crystal, symmetry, case, theory, remark, result, lab value
NbSi3C4, P3m1, -, GFN1-xTB (tight binding), -, K_0 172 GPa, -
RuFe6, C2/m, -1.5% uniaxial strain along [010], DFT (LDA), -, average DOS within approximately ±0.2 eV of the Fermi level 1.060 states/eV per atom; spin polarization ratio near the Fermi energy 19.31 %; max. atomic spin moment m_s 2.268 μ_B, -
cubic BaCaTi2O6, Fm-3m, +2% biaxial strain parallel to (110), PET-OMAD-S (machine-learned potential), -, lowest zone-centre optic mode frequency (negative when imaginary) -209.9 cm^-1, -
tetragonal cesium lithium lanthanum chloride, P4/mmm, -1% biaxial strain parallel to (001), TPSS, -, computed band gap E_g 3.76 eV, -
HfSnSe2S2, -, "sheet, +1.6% uniaxial strain in its plane, at right angles to a shortest lattice vector, other dimensions held", DFT-HSE06, doubtful, CBM depth below vacuum 6.24 eV, -
alpha-quartz germanium(IV) oxide, P3121, +1.5% strain applied along the [11-20] axis, DFT-PBE, -, computed band gap E_g 3.22 eV, "unstrained GeO2 (hexagonal, quartz type, P3121): band gap = 6.6 eV"
PtIrAl, P3m1, -, PET-OMat-S (machine-learned potential), -, formation enthalpy -0.56 eV atom⁻¹, -
L10 NiFe, -, +1.5% biaxial strain parallel to (001), PET-OMat-S (machine-learned potential), -, E(ε) − E(0) 3.101 meV/atom; avg. in-plane stress (+ = tension) 2.863 GPa, -
SnGe7Se8, Cm, +2.4% biaxial strain in the (001) plane, r²SCAN+rVV10, -, hole effective mass m_h* harmonically averaged over directions 1.553 mₑ; E(ε) − E(0) 7.444 meV/atom; avg. in-plane stress (+ = tension) 1.916 GPa, -
monoclinic YGa2AlN4, Pm, +1.6% strain applied along the [100] axis, DFT-PBEsol, -, a-axis lattice constant 5.281 Å; lattice constant b 3.293 Å; unit-cell edge length c 5.819 Å; mass per unit volume 5.110 g/cm^3; average nearest-neighbor distance ⟨d_NN⟩ 1.947 Å; shortest N nearest-neighbour distance 1.842 Å, -
rhombohedral Fe3Pb2, R-3m, -, EAM (force field), -, lowest zone-centre optic mode frequency (negative when imaginary) 57.78 cm^-1, -
monoclinic Cd2Al3InSe8, C2, -, DFT-PBE, -, hole effective mass m_h* harmonically averaged over directions 0.389 mₑ, -
NbMo3S8, Pmm2, +1.2% biaxial strain in the (010) plane, PBE+D3(BJ), -, volume 17.9 A^3/atom, -
cubic CuCr2Se4, Fd-3m, -, DFT-r2SCAN, doubtful: it includes the strain energy of another functional's geometry, formation enthalpy -0.67 eV atom⁻¹, -
anatase titanium(IV) oxide, -, +3% biaxial strain parallel to (001), GFN1-xTB (tight binding), -, E(ε) − E(0) 11.52 meV/atom; avg. in-plane stress (+ = tension) 5.932 GPa, -
orthorhombic Sn4SSe2Te, Pmm2, +1% biaxial strain parallel to (001), DFT-PBEsol, -, a-axis lattice constant 4.251 Å; lattice constant b 6.069 Å; unit-cell edge length c 8.426 Å; mass per unit volume 6.054 g/cm^3; average nearest-neighbor distance ⟨d_NN⟩ 2.898 Å; shortest Sn nearest-neighbour distance 2.799 Å, -
MgBi2TiO6, R-3, +1% biaxial strain in the (0001) plane, DFT-HSE06, -, computed band gap E_g 3.71 eV, -
orthorhombic TaNb2C3, Immm, -0.75% strain applied along the [001] axis, rev-vdW-DF2, -, volume 11.2 A^3/atom, -
tetragonal RbCaScN2, P-4m2, -, B3LYP, -, computed direct band gap 2.572 eV, -
trigonal Mg2CdCu3O6, P3m1, -, optB88-vdW, -, average DOS within approximately ±0.4 eV of the Fermi level 0.570 states/eV per atom; spin polarization ratio near the Fermi energy -24.90 %; max. atomic spin moment m_s 0.553 μ_B, -
orthorhombic ReMn5Pt2, Amm2, -, DFT-PBEsol, doubtful, average DOS within approximately ±0.2 eV of the Fermi level 0.543 states/eV per atom, -
cubic Fe2Ni, Fd-3m, -, DFT (LDA), -, average DOS within approximately ±0.2 eV of the Fermi level 0.929 states/eV per atom; spin polarization ratio near the Fermi energy -24.83 %; max. atomic spin moment m_s 2.047 μ_B, -
platinum, -, -, DFT-r2SCAN, -, second-order elastic constant C44 60.44 GPa, C44 = 76.5 GPa (fcc)
ScTaO4, C2/c, -, DFT-PBEsol, -, mass per unit volume 7.386 g/cm^3; average nearest-neighbor distance ⟨d_NN⟩ 1.940 Å; a-axis lattice constant 6.735 Å; lattice constant b 10.54 Å; unit-cell edge length c 4.918 Å; lattice angle β of the conventional cell 131.7 degrees, -
orthorhombic cadmium monoxide, Pmn21, lattice fixed to that of SnO, PBE+D3(BJ), doubtful, average nearest-neighbor distance ⟨d_NN⟩ 2.262 Å; Cd-site bond length averaged over the 3 nearest neighbours 2.277 Å, -
BiSbSe3, -, "sheet, +4.8% biaxial strain in its plane", WC, -, CBM depth below vacuum 5.68 eV, -
monoclinic InB2N2P, Cm, -, rVV10, -, volume 14.8 A^3/atom, -
monoclinic molybdenum mononitride, C2/m, -, r²SCAN+D3(BJ), -, shortest Mo–X distance (X any atom) 2.077 Å, -
zinc-blende TaN, F-43m, -, DFT-PBEsol, -, average DOS within approximately ±0.2 eV of the Fermi level 0.628 states/eV per atom; average electron speed at the Fermi level 4.056 10⁵ m/s, -
orthorhombic hafnium digermanide, Fddd, -, PET-OMAD-S (machine-learned potential), -, formation enthalpy -0.54 eV atom⁻¹, -
orthorhombic germanium disulphide, Ibam, -, r²SCAN+D3(BJ), -, computed direct band gap 2.348 eV, -
tetragonal BaCrSb2, I4/mmm, -, LAK, -, net magnetic moment μ 0.00 μB/atom, -